Computed values

At the r²SCAN on HSE06 geometries level, the vacancy–nitrogen complex (V_O–N_O) in monoclinic gallium(III) oxide (charge 0, spin 1/2, on the O site with 3 Ga at a mean 1.91 Å and the O site with 4 Ga at a mean 2.01 Å, about Cs symmetry, nucleus: Ga with 3 O at 1.85 to 1.88 Å, with the most spin) (remark: this charge is never the stable one) shows a quadrupole coupling eQVzz/h of ⁶⁹Ga of 16.4 MHz and a net spin on the atom (in its Voronoi cell) of 0.471 electrons.
At the DD-PBE0 on HSE06 geometries level, the vacancy–boron complex (V_Ga–B_Ga) in gallium(III) nitride (GaN) (charge -2, spin 1/2, about C1 symmetry, nucleus: Ga with 4 N at 1.93 to 2.00 Å, 2.0 Å from the atom with the most spin) (remark: the sign means little, as η is near 1) shows a quadrupole coupling eQVzz/h of ⁶⁹Ga of -16.9 MHz.
According to DD-PBE0 on HSE06 geometries, Zn on Ga's site next to Zn on Ga's site in InGaZnO4 (P2/m) (Ga and Zn ordered in rows, charge -1, spin 1/2, about Cs symmetry, nucleus: Ga with 5 O at 1.88 to 2.03 Å, 4.0 Å from the atom with the most spin, mean of 2 alike) has a quadrupole coupling eQVzz/h of ⁶⁹Ga of -3.68 MHz and a net spin on the atom (in its Voronoi cell) of 0.000 electrons.